First-principles data

We ran GGA-PBEsol on iron tin carbide (Fe₃SnC) in Pm-3m, cubic and found that its shear modulus μ is 152 GPa and its elastic modulus is 379 GPa.